a regular Ge-Ge bond with added 2 F near the interface of GeO₂ on Ge(001) (1.1 Å into the Ge from interface 1) was studied in r²SCAN (remark: one site in one model; not checked against measurements), where its binding energy (positive if bound) relative to 2 separate atoms of interstitial F 7.5 Å into the Ge (Fermi level at the VBM of Ge) equals 2.68 eV, its binding energy (positive if bound) relative to 2 separate atoms of interstitial F 7.5 Å into the Ge (Fermi level at mid-gap of Ge) equals 2.42 eV and its binding energy (positive if bound) relative to 2 separate atoms of interstitial F 7.5 Å into the Ge (Fermi level at the CBM of Ge) equals 2.16 eV.